Calculated properties

According to r²SCAN+rVV10, BiAgTlBr5 in C2/c has a number of electrons in occupied 6s states per Tl atom of 2.0, a centroid of the occupied Tl 6s PDOS (E_VBM = 0) of -3.61 eV, a number of electrons in occupied 6p states per Tl atom of 0.8, a number of electrons in occupied 4d states per Ag atom of 9.9, a centroid of the occupied Ag 4d PDOS (E_VBM = 0) of -2.09 eV and a number of electrons in occupied 6s states per Bi atom of 2.0.